Simulation summary

[ωB97X-D3(BJ)] gas-phase reaction Ni(acac)2 + SiH2Cl2 → Ni(SiHCl2)(acac) + Hacac, Hacac: acetylacetone (enol), acac: acetylacetonate (remark: a ground state's spin is unsure): internuclear separation of the reacting Ni–O bond in the first reactant = 1.93 Å, Mayer bond order (MBO) of the reactive Ni–O bond in the first reactant = 1.03, first reactant's Hirshfeld charge on nickel = 0.42 e
[ωB97X-D3(BJ)] an intermediate of the gas-phase ligand exchange Ni(acac)2 + SiH3N(CH3)2 → Ni(N(CH3)2)(acac) + SiH3OC(CH3)(CHC(CH3)(O)), triplet, with both the old and the new bonds; acac: acetylacetonate: nickel–oxygen distance for the bond that the reaction cleaves = 2.17 Å, Mayer bond order of the Ni–O bond broken in the reaction = 0.17, silicon–nitrogen distance for the bond that the reaction cleaves = 1.86 Å, Mayer bond order of the Si–N bond broken in the reaction = 0.68, Ni-N internuclear distance for the bond formed in going from reactants to products = 2.03 Å, Mayer bond index of the Ni-N bond that the reaction creates = 0.46